First-principles data

Calculations on O diffusion along the Σ5 (310)[001] symmetric tilt grain boundary in fcc Rh with RPBE (remark: the same calculation in r2SCAN missed its lab check) yield an energy of substitutional O above the most favourable O configuration there of 0.31 eV and a ΔE(O_i) relative to the most stable O state there of 0.00 eV.